First-principles data

| compound | system | theory | remark | distance from the Rh atom to its nearest neighbour, Te (charge +1) [Å] | displacement of the Rh atom from the lattice site (charge +1) [Å] |
|---|---|---|---|---|---|
| cubic ZnTe | Rh_Zn | r²SCAN+rVV10 | this charge state isn't settled | 2.61 | 0.06 |